First-principles data

HfZr2C2 (C2/c, #15) | r²SCAN | shear modulus 116 GPa | Young's modulus 284 GPa
TiPd5Si (P4/mmm, #123) | GGA-PBEsol | shear modulus 82 GPa | Young's modulus 217 GPa
chalcostibite CuSbS2 (Pnma) | r²SCAN+D4 | shear modulus 31 GPa | Young's modulus 77 GPa
Nb2Mn3Al (P63/mmc, #194), no spin | r²SCAN | shear modulus 89.7 GPa | Young's modulus 237 GPa